DFT results

Crystal; Space group; System; Functional; Remark; Result
MoSeS; P-3m1; antisite S on the Se sublattice, optimal growth conditions for forming the defect; r²SCAN+rVV10 with HSE06 band edges; -; defect formation energy at the valence band maximum (q = 0) -0.04 eV
benitoite-type SnBaSi₃O₉; -; N on the O site, lattice site 6k, frac. coords. 0.42 0.28 0.25, growth environment most conducive to this defect; r²SCAN with HSE06 band edges; further charges may be stable; "defect formation energy at the valence band maximum (q = 0) 3.07 eV; defect formation energy at the valence band maximum (q = -1) 5.74 eV"
ordered Sc₀.₂₅Al₀.₇₅N; Cm; Zr on the Sc site, optimal growth conditions for forming the defect; r²SCAN with HSE06 band edges; further charges may be stable; "defect formation energy at the valence band maximum (q = +1) -2.34 eV; defect formation energy at the valence band maximum (q = 0) 1.72 eV; defect formation energy at the valence band maximum (q = -1) 7.15 eV; defect formation energy at the valence band maximum (q = -2) 12.47 eV"
PtTeSe4; C2/m; Nb on Te's site, in the growth that favours it most; r²SCAN+rVV10 with HSE06 band edges; -; "defect formation energy at the valence band maximum (q = +1) 0.65 eV; defect formation energy at the valence band maximum (q = 0) 1.06 eV; defect formation energy at the valence band maximum (q = -1) 1.20 eV"
wurtzite ZnSe; P63mc; interstitial Se, in the growth that favours it most; r²SCAN with HSE06 band edges; -; "defect formation energy at the valence band maximum (q = +2) 1.94 eV; defect formation energy at the valence band maximum (q = +1) 1.83 eV; defect formation energy at the valence band maximum (q = 0) 2.33 eV; defect formation energy at the valence band maximum (q = -1) 5.11 eV; defect formation energy at the valence band maximum (q = -2) 7.37 eV"
Li₆HoB₃O₉; P2₁/c; Si on the B site, 4e site, x = 0.06, y = 0.62, z = 0.69, in the growth limit that most favours the defect; r²SCAN with HSE06 band edges; -; "defect formation energy at the valence band maximum (q = +1) -2.29 eV; defect formation energy at the valence band maximum (q = 0) 2.36 eV; defect formation energy at the valence band maximum (q = -1) 6.75 eV"
B₂AsP; P-4m2; antisite As on the P sublattice, optimal growth conditions for forming the defect; r²SCAN with HSE06 band edges; -; defect formation energy at the valence band maximum (q = 0) 0.03 eV
magnesium zirconium nitride MgZrN₂; R-3m; interstitial N, optimal growth conditions for forming the defect; r²SCAN with HSE06 band edges; further charges may be stable; "defect formation energy at the valence band maximum (q = +3) 2.20 eV; defect formation energy at the valence band maximum (q = +2) 2.55 eV; defect formation energy at the valence band maximum (q = +1) 3.36 eV; defect formation energy at the valence band maximum (q = 0) 4.76 eV; defect formation energy at the valence band maximum (q = -1) 5.99 eV"
aluminum bismuth antimonide Al₂BiSb; I-42d; antisite Sb on the Al sublattice, optimal growth conditions for forming the defect; r²SCAN+rVV10 with HSE06 band edges; -; defect formation energy at the valence band maximum (q = -4) 7.99 eV
strontium arsenide SrAs; P-62m; C on the As site, 2e site, x = 0, y = 0, z = 0.3, in the growth limit that most favours the defect; r²SCAN+rVV10 with HSE06 band edges; -; "defect formation energy at the valence band maximum (q = +1) 3.28 eV; defect formation energy at the valence band maximum (q = 0) 3.77 eV; defect formation energy at the valence band maximum (q = -1) 4.79 eV"
Ag2CdZn3Ga2S8; P1; Nd on Cd's site, in the growth that favours it most; r²SCAN with HSE06 band edges; -; "defect formation energy at the valence band maximum (q = +1) -0.10 eV; defect formation energy at the valence band maximum (q = 0) 2.53 eV; defect formation energy at the valence band maximum (q = -1) 5.38 eV"
calcium zirconium oxide Ca₂Zr₃O₈; C2/m; F on the O site, most favourable growth environment for this defect, position 4i, (x, y, z) = (0.4, 0, 0.57); r²SCAN with HSE06 band edges; further charges may be stable; "defect formation energy at the valence band maximum (q = +1) -3.85 eV; defect formation energy at the valence band maximum (q = 0) 0.84 eV"
CuLa₃GeS₇; P6₃; Fe on the Cu site, optimal growth conditions for forming the defect; r²SCAN with HSE06 band edges; -; "defect formation energy at the valence band maximum (q = +2) -1.66 eV; defect formation energy at the valence band maximum (q = +1) -0.93 eV; defect formation energy at the valence band maximum (q = 0) 0.76 eV; defect formation energy at the valence band maximum (q = -1) 3.28 eV"
AgRb₂As₃Se₆; P2₁/c; missing Rb atom, 4e site, x = 0.08, y = 0.11, z = 0.23, in the growth limit that most favours the defect; r²SCAN+rVV10 with HSE06 band edges; -; "defect formation energy at the valence band maximum (q = 0) 1.28 eV; defect formation energy at the valence band maximum (q = -1) 1.45 eV"
In₄HgP₄S; R3m; La on the Hg site, optimal growth conditions for forming the defect; r²SCAN+rVV10 with HSE06 band edges; -; "defect formation energy at the valence band maximum (q = +1) 0.74 eV; defect formation energy at the valence band maximum (q = 0) 1.90 eV"
ordered Mg₀.₇₅Zn₀.₂₅Se; P-43m; Al on the Mg site, optimal growth conditions for forming the defect; r²SCAN+rVV10 with HSE06 band edges; -; "defect formation energy at the valence band maximum (q = +1) -2.08 eV; defect formation energy at the valence band maximum (q = 0) 1.11 eV; defect formation energy at the valence band maximum (q = -1) 4.79 eV"
Hf₂N₂S; P-3m1; interstitial S, optimal growth conditions for forming the defect; r²SCAN with HSE06 band edges; further charges may be stable; defect formation energy at the valence band maximum (q = 0) 4.24 eV
C₈H₂₀Cl₄N₂Pb; P2₁/c; missing H atom, 4e (0.48, 0.71, 0.28), μi from equilibrium with the host's decomposition phases; r²SCAN+rVV10 with HSE06 band edges; "further charges may be stable; By its imaginary polar vibration the perfect crystal would distort at 0 K, and these numbers are for the undistorted form"; "defect formation energy at the valence band maximum (q = +1) 1.04 eV; defect formation energy at the valence band maximum (q = 0) 1.72 eV; defect formation energy at the valence band maximum (q = -1) 5.54 eV"
ordered Sc₀.₂₅Ga₀.₇₅N; Cm; antisite Ga on the N sublattice, Wyckoff 2a (0.31, 0, 0.3), at the chemical potential limit that most favors the defect; r²SCAN with HSE06 band edges; further charges may be stable; defect formation energy at the valence band maximum (q = -2) 9.62 eV
Y-Au-Bi compound Y₃Au₃Bi₄; I-43d; missing Bi atom, optimal growth conditions for forming the defect; r²SCAN+rVV10 with HSE06 band edges; -; "defect formation energy at the valence band maximum (q = +3) 1.81 eV; defect formation energy at the valence band maximum (q = +1) 1.78 eV; defect formation energy at the valence band maximum (q = 0) 2.26 eV; defect formation energy at the valence band maximum (q = -1) 2.81 eV; defect formation energy at the valence band maximum (q = -3) 4.45 eV"
scandium selenide Sc₂Se₃; Fddd; N on the Se site, 16e site, x = 0.37, y = 0.12, z = 0.12, in the growth limit that most favours the defect; r²SCAN with HSE06 band edges; -; "defect formation energy at the valence band maximum (q = +1) 2.75 eV; defect formation energy at the valence band maximum (q = 0) 2.19 eV; defect formation energy at the valence band maximum (q = -1) 2.20 eV"
K3Ge(OH)S3·H2O; P-1; N on O's site, site 2i at 0.46 0.51 0.21, in equilibrium with the phases into which the crystal would decompose; r²SCAN with HSE06 band edges; -; "defect formation energy at the valence band maximum (q = +1) 0.86 eV; defect formation energy at the valence band maximum (q = 0) 2.83 eV; defect formation energy at the valence band maximum (q = -1) 4.41 eV"
CaGeO3 perovskite; Pnma; F on O's site, site 4c at 0.49 0.25 0.57, in the growth that favours it most; r²SCAN with HSE06 band edges; -; "defect formation energy at the valence band maximum (q = +1) -2.11 eV; defect formation energy at the valence band maximum (q = 0) 1.75 eV"
ordered Cd₀.₈₇₅Zn₀.₁₂₅Te; F-43m; interstitial Cd, optimal growth conditions for forming the defect; r²SCAN+rVV10 with HSE06 band edges; further charges may be stable; "defect formation energy at the valence band maximum (q = +2) -0.54 eV; defect formation energy at the valence band maximum (q = +1) 0.67 eV; defect formation energy at the valence band maximum (q = 0) 1.81 eV"